Q: What does r2SCAN+rVV10 give for C10H8CoN2S2 (C2/c)?
A: The magnetic moment per atom is 0.00 μB per atom.

Q: What does r²SCAN give for Ti2Pt2Cu2ZnAl (P-4m2)?
A: The worst-axis resistivity scaling figure of merit ρ0 × λ is 14.9 ×10⁻¹⁶ Ω m².